{"compound": "Al", "space_group": "Fm-3m", "system": "randomly placed Sb atoms on Al sites, 2.9 per 100 lattice sites", "method": "PBEsol", "typical Sb–Sb nearest-neighbor distance [angstrom]": 4.47, "typical interatomic distance from antimony to the closest aluminum atom [angstrom]": 2.89, "typical Al–Al nearest-neighbor distance [angstrom]": 2.80}